Simulation summary

Compound; Symmetry; System; Method; Remark; Result
hydroxylated wurtzite ZnO(10-10) with 3.0 singly coordinated (terminal) OH, 3.0 bridging OH and 3.0 H₂O per nm²; -; reaction O-H* + SiH2Cl2 → O-SiH2Cl* + HCl (first ligand exchange), 1.34 nm² cell; r²SCAN+rVV10; -; "zero-point vibrational contribution to the activation energy out of the adsorbed precursor state -0.03 eV; zero-point energy correction to the transition-state energy relative to the separated reactants 0.03 eV; zero-point correction to E_ads before reaction 0.06 eV; ΔE_ZPE of the overall reaction, from separated reactants to separated products -0.11 eV"
gaseous IrH(CO)4; -; name: tetracarbonylhydridoiridium; binary-encounter-Bethe (BEB) theory on G0W0 levels//ωB97X-D3(BJ); not checked against measurements; "maximum total electron ionization cross section σ_max 18.2 Å²; energy of the electron-impact ionisation cross-section maximum 87 eV"
anatase TiO2; I41/amd; Y on Ti's site, charge 0, spin 1/2, about C2v symmetry, nucleus: Y with 6 O at 2.12 to 2.33 Å, part of the defect, 2.33 Å from the atom with the most spin; PBEsol on HSE06 geometries; "a lower, rearranged state exists; the isotropic part lacks core polarization"; "⁸⁹Y Fermi contact coupling a_iso 4.01 MHz; ⁸⁹Y dipolar hyperfine coupling constant T (A∥ = A_iso + 2T) -0.45 MHz"
a-In-Ga-O (cation ratio In:Ga = 2:1); -; "O atom (of a hydroxyl; neighbours Ga at 1.92 Å (which has 4 O), Ga at 2.17 Å (5 O), In at 2.37 Å (6 O); H at 0.994 Å; 0.99 Å from the defect) at interstitial H (charge +1; as a hydroxyl; nearest metals Ga at 2.2 Å, Ga at 2.5 Å, In at 2.7 Å, In at 2.8 Å and Ga at 2.8 Å)"; HSE06 on r²SCAN geometries; "such values missed their lab check; a learned potential made the glass"; "¹⁷O quadrupole coupling C_Q (eQV_zz/h) 4.67 MHz; ηQ 0.68"
clean Co(0001); -; recoil ejection of Co from the surface, kick 50° from the outward normal at a random open azimuth to the Co atom, which has 9 Co-Co bonds to the surface and is outermost, 0.63 nm² cell at 0 K; r²SCAN molecular dynamics; "this method missed its lab check on differences between elements' cohesive energies; it probably has to squeeze past another atom; a weaker kick sends it skimming sideways, and might free it in the end"; "recoil energy threshold 8.29 eV; ratio of the threshold recoil energy Tth to the fixed-atom removal energy E_rem 1.39"
hexagonal wurtzite Al₀.₆₇Sc₀.₃₃N with a cation-site Hf fraction of 8.33% and an anion-site C fraction of 8.33%; -; stress-free, one quasi-random Al28Sc16Hf4C4N44 cell, single domain; GGA-PBEsol; not checked against measurements; "elastic stiffness constant C11 283 GPa; elastic stiffness constant C12 159 GPa; elastic stiffness constant C13 133 GPa; elastic stiffness constant C33 157 GPa; elastic stiffness constant C44 106 GPa"
amorphous In-Ga-Zn oxide (In:Ga:Zn = 1:2:1); -; "O atom (bonded to 2 Ga and 1 Zn; 3.48 Å from the defect) at an O vacancy holding two H (charge 0; as two H on metals; the missing O was bonded to 2 In, 1 Ga and 1 Zn; nearest metals Zn at 2.1 Å, In at 2.2 Å, Ga at 2.3 Å, In at 2.4 Å and In at 3.3 Å)"; r2SCAN meta-GGA; "such values missed their lab check; a learned potential made the glass"; "¹⁷O quadrupole coupling C_Q (eQV_zz/h) 4.89 MHz; ηQ 0.37"
HfS2 (P-3m1) with Nb on 4.17% of the Hf sites (6.2×10²⁰ cm⁻³); -; bulk layered crystal, periodic array of neutral dopants, at the undoped r2SCAN+rVV10 lattice, site symmetry 2/m, no spin-orbit coupling; TASK on r²SCAN+rVV10 geometries; "not checked against measurements; another form is close in energy, and other methods may prefer it"; "calculated mean position of the lowest impurity band in the majority spin channel within the gap above E_VBM 1.00 eV; calculated lower edge of the lowest majority-spin in-gap impurity band relative to the VBM 0.95 eV; calculated upper edge of the lowest majority-spin in-gap impurity band above the VBM 1.03 eV; occupancy of the lowest majority-spin impurity band in the band gap 100 %; Nb site-projected fraction of the lowest majority-channel impurity band in the gap 62 %; Nb-neighbor share of the lowest majority-spin in-gap impurity band 17 %"
monoclinic HfO₂; -; Sr-Ba pair (SrHf–BaHf), charge -2, on the O site with 3 Hf at 2.04 to 2.14 Å, atom: Sr with 7 O at 2.27 to 2.88 Å, part of the defect; r²SCAN ΔSCF; such values missed their lab check, which had only other elements; "Sr 3d core-level shift with respect to Sr_Hf in the -2 charge state 0.76 eV; Sr 3d BE shift due to initial-state effects, relative to the Sr-on-Hf defect at q = -2 0.80 eV; final-state component of the Sr 3d CLS (vs. Sr_Hf with q = -2) -0.04 eV"
OH-terminated monoclinic ZrO₂(-111) (4.5 bridging OH nm⁻²); -; "band of the Hf-Cl stretch of Cl bonded to Hf (mixed with the Hf-O stretch of O bonded to Hf and three Zr; one mode per cell) at the reacting site after the step O-H* + O-HfCl3* → (O)2HfCl2* + HCl (earlier: HfCl4 binds at O-H and loses Cl as HCl), 1.3 nm² cell"; rev-vdW-DF2; "such values missed their lab check in r2SCAN+rVV10; the product may have lower forms; less sure, as it couples to atoms that were held"; vibrational frequency in the harmonic approximation 340 cm^-1
Al(N(CH3)2)3 adsorbed on Al/Sc-terminated Al3Sc(111) precovered with 3.4 N(CH3)2 per nm²; -; 2.03 nm² cell; optB88-vdW//rev-vdW-DF2; "the same calculation in rev-vdW-DF2 missed its lab check on clean surfaces; it binds differently on the clean surface"; ΔE_ads relative to the clean surface (positive = weaker adsorption) 1.32 eV
cubic MgO; #225; O-site C (CO), net spin 1 μB at charge +3 and 2 μB at charge +2, in a metastable form at charge +3; DD-r²SCAN + one-dimensional multiphonon theory with HSE06 coupling; "it has rearranged away from the named sites; one charge is never the lowest (negative U); one vibration describes it poorly; the repulsion is overstated; such values missed their lab check badly, and real capture can be far faster"; hole trapping cross-section at room temperature, direct multiphonon mechanism, trap charge +2 before capture 3.7e-22 cm²